Computed values

| Crystal | Space group | Method | Remark | Highest Γ-point phonon frequency [cm^-1] |
|---|---|---|---|---|
| Cr<sub>5</sub>V<sub>3</sub> | P4/mmm | HSE06 | without LO-TO splitting | 385 |